Computed values

BaSrBiMgO6 (F-43m) | r²SCAN | absorption of a small sphere in water (400 to 700 nm): 1.9 μm²/μm³ | absorption of a small sphere in water (700 to 1350 nm): 14 μm²/μm³
A15 Nb3Al | r²SCAN | absorption of a small sphere in water (400 to 700 nm): 11 μm²/μm³ | absorption of a small sphere in water (700 to 1350 nm): 4.5 μm²/μm³
Y2Mg3Ag4 (P-3m1) | r²SCAN | absorption of a small sphere in water (400 to 700 nm): 28 μm²/μm³ | absorption of a small sphere in water (700 to 1350 nm): 5.0 μm²/μm³
SrPdBi (I41md) | r2SCAN+rVV10 | absorption of a small sphere in water (400 to 700 nm): 21 μm²/μm³ | absorption of a small sphere in water (700 to 1350 nm): 11 μm²/μm³
LaYInGa (F-43m) | r²SCAN | absorption of a small sphere in water (400 to 700 nm): 15 μm²/μm³ | absorption of a small sphere in water (700 to 1350 nm): 3.3 μm²/μm³
Sr2AgGa2 (Amm2) | r²SCAN | absorption of a small sphere in water (400 to 700 nm): 27 μm²/μm³ | absorption of a small sphere in water (700 to 1350 nm): 7.1 μm²/μm³
La2Pd4Si3P (P4mm) | r²SCAN | absorption of a small sphere in water (400 to 700 nm): 21 μm²/μm³ | absorption of a small sphere in water (700 to 1350 nm): 8.3 μm²/μm³
YRhAu2 (P4/mmm) | r²SCAN | absorption of a small sphere in water (400 to 700 nm): 11 μm²/μm³ | absorption of a small sphere in water (700 to 1350 nm): 2.5 μm²/μm³